DFT results

| compound | space group | case | method | result |
|---|---|---|---|---|
| LiBiI4 | Imma | ε_biax = -0.5% in the (001) plane | DFT (r2SCAN) | electron effective mass m* 0.39 mₑ |
| In4Se3S | - | ultrathin sheet | DFT-PBE | electron effective mass m* 0.20 mₑ |
| PbSiC2 | P3m1 | - | PET-MAD-S 1.6 (machine-learned potential) | cell volume per atom 14 A^3/atom |
| CsCl-type CaPd | Pm-3m | - | SevenNet-l3i5 (machine-learned potential) | cell volume per atom 22 A^3/atom |